DFT results

r2SCAN predicts that a Mo24Se31(02-21) slab [R3] has an adsorption energy of whole NH3 in r2SCAN of -1.37 eV. r2SCAN+U predicts that a Cu3Al2W2O12(2 0 1) slab [Pn-3] (remark: perhaps lowered by a distortion) has a surface energy of 1.6 J/m2. HSE06 predicts that Cd31CmPTe23S8 [Cm] has a computed least direct gap of 1.50 eV. r2SCAN+U predicts that Al3VO6 [Pna2_1] has a computed least direct gap of 1.71 eV. r2SCAN+rVV10 gives GdSc23PTe12S23 [Pm] a magnetic moment of 0.0 μB/atom. the study of a defect (r2SCAN+rVV10, against HSE06's band edges) predicts that interstitial H in B4As3S4 [P312] has a defect's formation energy in mid-gap, under the growth that favours it of 1.88 eV. HSE06 gives MgPa2O6 [P-31m] a computed band gap of 4.9 eV. HSE06, as a correction to r2SCAN predicts that the (10-14) surface of KScO2 [R-3m] has an ionisation energy by HSE06 at the most stable face of 4.93 eV and an electron affinity by HSE06 of -0.44 eV.